Calculated properties

Task: estimate the PBE0-D3(BJ)/SMD//B3LYP-D4 with no outer waters result for the aqueous conversion of [Ce(C2H6O7P2)(H2O)7]²⁺ (tricapped trigonal prismatic, singlet, ligand bound by 2 phosphoryl O, protonated at alcohol O and phosphoryl O ×2) to [Ce(C2H7O7P2)(OH)(H2O)6]²⁺ (tricapped trigonal prismatic, singlet, ligand bound by 2 phosphoryl O, protonated at alcohol O and phosphoryl O ×3) (balanced by liquid water; ligand, in any protonation state: 1-hydroxyethane-1,1-diphosphonate) (remark: not checked against measurements).
Answer: standard free energy change ΔG° at 25 °C 13.2 kJ/mol

Task: estimate the r²SCAN+rVV10 on rescaled rev-vdW-DF2 geometries result for Ti in place of one W atom 2.2 Å below the W(110) surface (remark: the same calculation in rev-vdW-DF2 missed its lab check on pure metals).
Answer: substitution energy E_sub (Ti on the W site, elemental solid reference states) -0.81 eV and energy of segregation from the corresponding site 4.4 Å deep to this site (negative if favorable) 0.05 eV

Task: estimate the ωB97M(2)//PBE0-D3(BJ) result for the gas-phase reaction Sn(vinyl)Cl3 → SnHCl3 + C2H2 (remark: not checked against measurements).
Answer: enthalpy of reaction at 298 K 169.7 kJ/mol

Task: estimate the ωB97M-V//ωB97X-D3(BJ) result for the gas-phase dissociation AlF3(SMe2)⁺ (in loosely held pieces) → AlF3 + Me2S⁺ (remark: not checked against measurements).
Answer: dissociation energy (T = 0 K) 0.29 eV